DFT results

## TmCo3Be2 (P6/mmm)
r2SCAN meta-GGA results
remark: 4f moments left out
net moment: 0.59 μB/atom

## sulvanite-type copper vanadium selenide
r2SCAN+rVV10 results
volume: 21.2 Å³/atom

## Sn2WO5 (P2_1/c)
r2SCAN+rVV10 results
density: 6.36 g/cm³
energy above competing phases: 29 meV/atom
cohesive energy: 5.59 eV/atom

## Rb2PbO3 (Cmc2_1)
HSE06, with r2SCAN's spin-orbit correction results
calculated band gap in the photodiode: 2.74 eV

## K2Sb4S7 (C2/c)
r2SCAN+rVV10 results
lowest optical vibration at Γ: 30 cm⁻¹
highest vibration at Γ, with the longitudinal shift: 352 cm⁻¹
mean frequency of the polar vibrations: 74 cm⁻¹

## InZr4Te8 (P-3m1)
r2SCAN meta-GGA results
net moment: 0.00 μB/atom

## Hf2Se (P-3m1)
r2SCAN meta-GGA results
net moment: 0.00 μB/atom

## La3HgO(101) (Imma)
r2SCAN meta-GGA results
surface energy: 0.87 J/m2

## Rb2SiS3 (C2/m)
HSE06 hybrid DFT results
calculated band gap: 3.92 eV

## Ag2MnSnS4 (I-4)
r2SCAN, with HSE06's ε∞ results
highest vibration at Γ, with the longitudinal shift: 367 cm⁻¹

## GeO (P212121)
Boltzmann equation in r2SCAN results
share of the lattice thermal conductivity that is tunnelling between modes at 300 K by the Boltzmann equation in r2SCAN: 8.91 %
ratio of the best direction's lattice thermal conductivity to the worst's at 300 K by the Boltzmann equation in r2SCAN: 1.05
lattice thermal conductivity in its worst direction at 300 K by the Boltzmann equation in r2SCAN: 2.59 W/(m K)
mean width of the phonons, as a share of their frequency, at 300 K by the Boltzmann equation in r2SCAN: 2.81 %
mean lattice thermal conductivity at 300 K by the Boltzmann equation in r2SCAN: 2.64 W/(m K)

## Zr6Ti12O (R-3m), (10-12) surface
r2SCAN meta-GGA results
surface energy: 2.02 J/m2

## KAg3TeSe (P-1)
r2SCAN+rVV10 results
energy of formation: -0.45 eV/atom

## MgWIr2 (Fm-3m)
r2SCAN meta-GGA results
net moment: 0.45 μB/atom

## gadolinium disulfide (P2_1/c)
HSE06 hybrid DFT results
calculated least direct gap: 1.83 eV

## CdIn2GeN4 (I-42m)
perturbation theory (r2SCAN) results
electronic permittivity, as AMSET was given it: 7.8